Calculated properties

- α-Si3N4 (P31c), -0.5% uniaxial strain along [0001]: GFN1-xTB (tight binding) strain energy 0.222 meV per atom, stress along the uniaxial loading direction (positive for tension) -1.352 GPa
- stannic oxide (SnO2) (P6422): DFT (PBEsol) E_f -1.29 eV per atom; vs lab value: SnO2 (tetragonal, P42/mnm): formation enthalpy -580.7 kJ/mol (298 K)
- Gd3Pd2Si3 (Cmcm): PBE+U net magnetic moment μ 0.00 Bohr magnetons per atom
- gallium(III) phosphide (GaP) (R-3m), (11-20) biaxial strain, ε = +2%: DFT (PBEsol) strain energy 8.890 meV per atom, average in-plane stress (σxx + σyy)/2 (tensile > 0) 3.429 GPa
- ordered GaP0.25As0.75 (I-42m): WC cell volume per atom 22.4 Å^3/atom
- ordered PtGe0.5Si0.5 (Pmc21): DFT (PBEsol) E_f -0.58 eV per atom
- TaNiSi (F-43m): DFT (r2SCAN) density of states within about 0.2 eV of the Fermi energy 0.680 states/eV per atom, average Fermi velocity 4.038 10⁵ m/s
- Ca2Cu6P5 (I4/mmm), +2% biaxial strain in (001), no Poisson relaxation: PBE+D3(BJ) density of states within about 0.4 eV of the Fermi energy 0.210 states/eV per atom
- Ta3Mo3N4 (P4mm), [110] axis strained uniaxially by +0.5%: DFT (PBE) (remark: without LO-TO splitting) top zone-centre optical mode 592 1/cm
- ordered In0.2Ga0.4Al0.4Sb (R3m): PET-OMat-S (machine-learned potential) E_f -0.12 eV per atom
- MnRh2Ge (Fm-3m), keeping the MnCo2Ge lattice: AM05 net magnetic moment μ 1.10 Bohr magnetons per atom; vs lab value: unstrained MnRh2Ge (L2_1, Fm-3m): saturation moment per atom 1.07 μB
- MgZnO2 (R3m), +2.4% biaxial strain in the (0001) plane: revTPSS calculated band gap 1.39 eV; vs lab value: Mg0.5Zn0.5O (alloy): band gap 4.5 eV (film, metastable solid solution)
- FeCo5Pd2 (P3m1): DFT (LDA) calculated band gap 0.00 eV
- ordered Sc0.5In0.5N (P3m1): DFT (r2SCAN) E_f -1.06 eV per atom
- NbTi3O8 (P2/m): optB86b-vdW (remark: doubtful: it includes the strain energy of another functional's geometry) total-energy difference E − E_C2/m -4.93 meV per atom
- Si2GeN4 (P21/m): r2SCAN+D3(BJ) calculated band gap 4.23 eV